Crystal; Space group; System; Theory; Remark; Hole effective mass m_h* harmonically averaged over directions [m_e]
Ga2Te2ClBr; No. 8; lattice parameters set to Al2Te2ClBr values; r2SCAN+D3(BJ); -; 0.401
C4H5N3O5; No. 2; -3.6% (001) biaxial strain; HSE06+D3(BJ); doubtful; 5.692